First-principles data

low-density a-InGaZnO4 model with ρ = 4.75 g·cm⁻³, Ga atom (bonded to 4 O; 2.45 Å from the defect) at interstitial H (charge +1; as a hydroxyl; nearest metals Ga at 2.4 Å, In at 2.7 Å, Ga at 3.3 Å, Zn at 3.5 Å and Ga at 3.7 Å)
functional: r2SCAN meta-GGA
remark: such values missed their lab check; a learned potential made the glass
quadrupole coupling C_Q of ⁷¹Ga: 10.5 MHz
field-gradient asymmetry η: 0.81